crystal; space group; case; theory; remark; result
Au6NbTa2; R-3m, #166; -; HSE06; -; computed energy gap 0.00 eV
In3AlN4; Pm; -; MACE-MPA-0 (machine-learned potential); -; cell volume per atom 14.6 A^3/atom
TiRh2; P63/mmc; -; N12; -; cell volume per atom 14.1 A^3/atom
RuLa2Ge; Amm2, #38; -; PBEsol; -; "lowest q = 0 optical phonon frequency ν_opt (minus sign if imaginary) 66.17 cm-1; λe-ph 0.775; mean free path of electrons at 300 K 2.236 nm"
AgSr2As; R-3m, #166; at the lattice parameters of Sr2AgP; HSE06; -; computed min. direct gap 1.001 eV
Pt2ScSi2; C2/m, #12; -; AM05; -; cell volume per atom 16.2 A^3/atom
CdPd5; Cmmm, #65; -; PBEsol; -; cell volume per atom 15.1 A^3/atom
Si3C; P6_3mc, #186; at the lattice parameters of Ge3C; PBEsol; doubtful; electrical resistivity at 300 K 66.2 μΩ·cm